We ran a learned potential, on a structure that it relaxed and DFT didn't on C1 Zr3 (R-3m) (partner: Cu(111)) and found that its interfacial work of adhesion to (111)-oriented copper, with both relaxation and energies from an ML potential rather than DFT is 3.83 J/m2.